Computed values

Formula & System & Theory & Closest In···O distance to the leaving ligand in the undissociated reactant [Å] & Longest In-O bond length to the leaving ligand in the reactant [Å] & Total Mayer-Wiberg bond order to the leaving ligand & Atoms-in-molecules (AIM) charge on the leaving ligand in the reactant [e] & Electronic dissociation energy with fragments kept at their geometries in the reactant [kJ/mol] \\
\hline
gas-phase reaction In(mmp)3 → In(mmp)2 + mmp & mmp: 1-methoxy-2-methyl-2-propoxo & PBE0-D3(BJ) & 2.019 & 2.504 & 0.83 & -0.65 & 363 \\